Simulation summary

Compound & Case & Functional & Remark & Result \\
\hline
Ta-terminated (0001) face of θ-TaN & ordered monolayer of the phosphonic acid C6H7O3P (R-PO(OH)2 → RPO3H* + ½ H2, R = phenyl), Γ = 4.48 molecules nm⁻², 2/cell & rev-vdW-DF2 & a packing with broken molecules is lower, so the layer may not last & mean count of surface attachment bonds 3 per molecule; mean molecule–substrate oxygen–tantalum bond distance 2.23 angstrom \\
bare tetragonal SrTiO3(001), SrO-ended & ordered monolayer of the phosphonic acid C6H7O3P (R-PO(OH)2 → RPO3H* + H*, R = phenyl, H* on a surface anion), Γ = 3.3 molecules nm⁻², 1/cell & rev-vdW-DF2 & protons moved, so the layer isn't quite the equation's product & mean count of surface attachment bonds 5 per molecule; mean molecule–substrate oxygen–strontium bond distance 2.61 angstrom \\
bare W(110) surface & ordered monolayer of the phosphonic acid C6H7O3P (R-PO(OH)2 → RPO3H* + ½ H2, R = phenyl), Γ = 4.04 molecules nm⁻², 2/cell & rev-vdW-DF2 & a ring has leant over, and binds through its carbons; a proton has passed between the heads, so the equation gives their average form & mean count of surface attachment bonds 6.5 per molecule; mean molecule–substrate carbon–tungsten bond distance 2.43 angstrom \\